Computed values

Crystal & Space group & System & Method & Remark & Isotropic component of the germanium-73 hyperfine tensor [MHz] & Anisotropic ⁷³Ge hyperfine coupling constant b (A∥ = a + 2b) [MHz] \\
\hline
rutile germanium dioxide & - & (Al_{Ge}–Vac_{O}) defect complex, charge 0, spin 1/2, about C2v symmetry, nucleus: Ge with 5 O at 1.83 to 1.90 Å, with the most spin, mean of 2 alike & hybrid DFT (HSE06) & this charge is never the stable one; the isotropic part lacks core polarization & -213 & -7.08 \\
diamond-cubic germanium & Fd-3m & Co_{i}, at the measured lattice, charge +1, spin 1, about Td symmetry, nucleus: Ge with 4 Ge at 2.44 to 2.45 Å, 4.98 Å from the atom with the most spin, mean of 4 alike & DD-PBE0 on HSE06 geometries & the isotropic part lacks core polarization & 1.36 & 0.00 \\